First-principles data

With HSE, we obtain for YAlN2 [R-3m] a calculated band gap of 1.78 eV. With GGA-PBEsol, we obtain for an intermetallic CoZn(11-20) slab [P-6m2, hexagonal] (film thickness 3.8 Å) a calculated band gap of 0.00 eV. With GGA-PBEsol, we obtain for NaPb [P4/mmm] a calculated band gap of 0.00 eV. Calculations on the (100) surface of D022 TiAl3 [I4/mmm] (7.6 Å film) with WC yield a calculated band gap of 0.00 eV. In experiments on bulk TiAl3 (phase not stated), the band gap is 0 eV (metallic, no gap).